Calculated properties

Calculations on Ga2Ti2O7 (gallium titanium oxide) (C2/m, no. 12) (compare: mixture) with BEEF-vdW yield a BEEF-vdW formation energy of -2.457 eV per atom, a Bayesian error estimate for the energy of formation (BEEF-vdW) of 0.225 eV per atom, an uncertainty in the energy above the competing-phase mixture of 7 meV/atom and a fraction of ensemble samples in which its formation from the competing phases is energetically favourable of 0.00 %. Calculations on Zr6CuSn2 intermetallic (P-62m, no. 189) (compare: mixture) with BEEF-vdW yield a BEEF-vdW formation energy of -0.332 eV per atom, a Bayesian error estimate for the energy of formation (BEEF-vdW) of 0.087 eV per atom, an uncertainty in the energy above the competing-phase mixture of 19 meV/atom and a fraction of ensemble samples in which its formation from the competing phases is energetically favourable of 7 %.